DFT results

monoclinic In8Te2Se3S3 (space group Cm), 2D form, 2 layers | HISS | theoretical energy band gap 1.98 eV
tetragonal intermetallic Mg3Au4Zn (space group P4/mmm) | rev-vdW-DF2 | theoretical energy band gap 0.00 eV
orthorhombic Cs2Li2CdHgSe4 (space group C222) | N12 | theoretical energy band gap 1.28 eV
RhPtGe (space group F-43m), (110) surface, 6.1 Å film | HSE06 | theoretical energy band gap 0.00 eV